* TiMg7 in Fm-3m: r2SCAN log moment slope with log volume 0.38, hydrostatic bulk modulus 44.2 GPa